According to r2SCAN+rVV10, La4Bi3Te [I4/mmm, #139] has a formation energy per atom of -1.47 eV atom⁻¹.